Simulation summary

Compound	Functional	Energy relative to the initial configuration [eV]
Si: silicon with 1 F and 1 Sn added, and 3 Si removed, in charge state −1, structure 2808a6	PBEsol	-0.96
SiC: 4H-SiC with 2 C and 1 O added, and 1 Si removed, structure 9005e8	PBEsol	-5.09
m-HfO<sub>2</sub> with 1 N and 1 Si added and 1 O removed (q = +2, structure 845205)	PBEsol	-1.44
InP: the InP(110) surface with 2 O and 2 H added, and 3 In removed, structure eac95d	PBEsol	0.02
SiO2: α-quartz with 1 N and 1 O added, in charge state −2, structure 6b40b6	PBEsol	-0.60